DFT results

## BaBeHF3 (No. 62), (111) face
r2SCAN results
surface energy: 0.52 J/m²

## Cs2Zr11Al3Sb2 (cesium zirconium aluminum antimonide) (No. 139)
r2SCAN results
volume: 26.0 Å³ per atom

## Y2Ge2O7 (No. 12)
r2SCAN results
density: 4.66 g/cm³
energy above competing phases: 23 meV/atom
cohesive energy: 6.09 eV/atom

## LuScMg4Rh4 (Amm2)
r2SCAN results
shear modulus: 33 GPa
Young's modulus: 90 GPa

## NiPtGe2 (nickel platinum germanide) (No. 31)
r2SCAN results
volume: 15.0 Å³ per atom

## KZn7Pd7AuF48 (No. 146)
r2SCAN0 results
formation energy: -1.88 eV per atom

## Hf2Tl2N (hafnium thallium nitride) (No. 164)
r2SCAN+rVV10 results
net magnetic moment: 0.00 μB per atom

## SiOS3 (No. 148)
r2SCAN+rVV10 results
net magnetic moment: 0.00 μB per atom

## GaB4As5 (C2), interstitial H
the study of a defect (r2SCAN+rVV10, against HSE06's band edges) results
defect's formation energy in mid-gap, under the growth that favours it: 1.97 eV

## CaMgTe2 (R-3m)
HSE06 results
theoretical band gap: 2.37 eV

## CaNdAlO4 (calcium neodymium aluminum oxide) (No. 62)
r2SCAN results
bulk modulus: 125 GPa

## TmRh2P2 (thulium rhodium phosphide) (No. 139)
r2SCAN results
shear modulus: 80 GPa
Young's modulus: 211 GPa

## CaAl12O19 (calcium aluminum oxide) (No. 194), N at the O position (N_O)
r2SCAN, against HSE06's band edges results
defect's donor level, below the conduction-band bottom: 5.76 eV
defect's deepest level, from the nearer band edge: 1.27 eV
defect's acceptor level, above the valence-band top: 1.27 eV
defect's classical barrier to capture: 1.97 eV
peak energy of the acceptor's emission: 3.53 eV

## Ca2GaPN4 (I-4)
r2SCAN results
formation energy: -1.07 eV per atom

## Zr2TaN3 (zirconium tantalum nitride) (No. 139), (001) face
r2SCAN results
work function: 2.14 eV

## intermetallic Pt4Au3In (No. 123)
r2SCAN results
shear modulus: 42 GPa
Young's modulus: 119 GPa